We ran PBEsol on SrCu2O2 (space group I4_1/amd, #141) and found that its energy of formation is -1.42 eV/atom.
We ran SCAN on GeSnSTe (space group P4/mmm) and found that its energy of formation is -0.05 eV/atom.
We ran HSE06 on Cd3HgSe2Te2 (space group Amm2) and found that its energy of formation is -0.56 eV/atom.
When Ba2IrZnO6 (space group Fm-3m, #225) is calculated with MACE-MPA-0 (machine-learned potential), the energy of formation is -1.88 eV/atom.